| Compound | System | Functional | Remark | Result |
|---|---|---|---|---|
| α-cristobalite SiO2 cut along the (101) plane and hydroxylated to 4.9 Q³ Si–OH groups per nm² | etch step (*O)3Si(NH2) + H2O(g) → (*O)2Si(NH2)(OH) + *OH (H2O breaking the Si-O back bond), cell area 1.63 nm² | HSE06-D3(BJ)//r2SCAN+rVV10 | r2SCAN+rVV10 missed its lab check on barriers | activation energy Ea with respect to the adsorbed reactant state 1.83 eV |
| otherwise clean Si(001) surface in its 2×1 reconstruction under −3.0% in-plane strain | reaction SiH3* → SiH2* + H* (decomposition of an adsorbed fragment; the group's H moves to a surface Si atom that is three or more bonds from its site, and its Si atom bonds to a surface Si atom that is two bonds from its site) at the two atoms of one dimer (Si-SiH3 and Si-H), 2.22 nm² supercell | rev-vdW-DF2//r2SCAN+rVV10 | r2SCAN+rVV10 missed its lab check on barriers; a state with two lone dangling bonds may have a lower, spin-polarized form | activation energy 0.94 eV; energy barrier of the reverse step 1.21 eV |